Computed values

Q: What does r2SCAN+rVV10 give for Ge(100) 2×1 with both atoms of every dimer bearing one H, after 3.1 HCl per nm² have adsorbed (1.28 nm² surface cell) (remark: a rebuilt layer, which a real surface needn't reach; from a provisional projection)?
A: The pre-modification mean ICOHP of the Ge-Ge back bonds that survive, at surface Ge that becomes bonded to 1 added H is -5.18 eV and the average back-bond ICOHP to Ge after surface modification (unbroken bonds, surface Ge with 1 added H) is -5.33 eV.